DFT results

| crystal | space group | functional | result |
|---|---|---|---|
| Au₂TaAl | P4mm, no. 99 | r2SCAN | imaginary dielectric function ε2 (interband only) at 3 eV 16; imaginary dielectric function ε2 (interband only) at 5 eV 11 |
| Ca₃In₂Si₄ | C2/m, no. 12 | r2SCAN | CIELAB lightness L* 77; CIELAB red-green coordinate a* 3; CIE 1976 b* coordinate -1; chroma in the CIE L*a*b* colour space 3 |
| Li₈PuS₆ | R3̄, no. 148 | r2SCAN | shortest Li–S distance 2.39 Å; shortest Pu–S distance 2.70 Å |
| C₁₂H₁₂Br₂CdN₂O₂ | P1̄, no. 2 | HSE06 | calculated band gap 3.48 eV |
| MgHf₅Ir₆ | Immm, no. 71 | r2SCAN | CIELAB lightness L* 74; CIELAB red-green coordinate a* 5; CIE 1976 b* coordinate 3; chroma in the CIE L*a*b* colour space 5 |
| Pd8Sn2Sb | C2/m | r2SCAN | average QTAIM charge of Pd -0.28 e; average QTAIM charge of Sn 0.82 e; average QTAIM charge of Sb 0.60 e |
| Ti₅Mn₄ | P3̄m1, no. 164 | r2SCAN+SOC | magnetocrystalline anisotropy constant 0.12 MJ/m³; magnetic anisotropy ΔE 0.025 meV per magnetic atom; magnetocrystalline anisotropy field μ₀H_A 1.0 T; magnetic hardness parameter 1.33; theoretical limit of the magnetic energy product (BH)_max 17 kJ/m³; spin magnetization μ₀M 0.29 T |
| ordered Hf₁.₅Zr₀.₅Cu | P4mm, no. 99 | r2SCAN | imaginary dielectric function ε2 (interband only) at 0.5 eV 65; imaginary dielectric function ε2 (interband only) at 0.75 eV 45; imaginary dielectric function ε2 (interband only) at 1 eV 38; imaginary dielectric function ε2 (interband only) at 1.25 eV 31; imaginary dielectric function ε2 (interband only) at 1.5 eV 27; imaginary dielectric function ε2 (interband only) at 2 eV 19 |